Computed values

Task: estimate the DFT (r2SCAN) result for $\mathrm{V_{Ge}}$[0] (next to 1 Ge and 4 Ru) in La$_{2}$Ru$_{3}$RhGe$_{4}$ (space group P-4m2, No. 115) (30-atom cell, μ$_{i}$ = μ$_{i}$(pure element)).
Answer: defect formation enthalpy ΔH$_{f}$ 4.19 eV

Task: estimate the DFT-PBEsol result for a (1 0 0) slab of NaCd$_{2}$InS$_{4}$ (space group I-42m, No. 121) (film thickness 6.0 Å).
Answer: conduction band minimum below the vacuum level 3.98 eV